Calculated properties

Within r2SCAN meta-GGA, Be on In's site next to O on P's site in zinc-blende InP in F-43m (charge 0, C3v symmetry, local vibrational mode: the 2nd highest of 8, 2-fold degenerate) is found to have a harmonic wavenumber shift Δν on substituting ¹⁸O for ¹⁶O at the defect's oxygen site of -21.5 cm^-1.
The C_{O}–Ta_{Hf} pair in ordered Hf0.5Zr0.5O2 in Pc (polar orthorhombic phase, Hf and Zr in alternate (001) planes, charge +3, at a 3-fold site of O, C1 symmetry, local vibrational mode: the only one) was studied in r2SCAN meta-GGA (remark: its lab check passed, but had no case like this), where its harmonic isotope shift ν(¹³C) − ν(¹²C) for substitution of the defect C atom equals -30.2 cm^-1.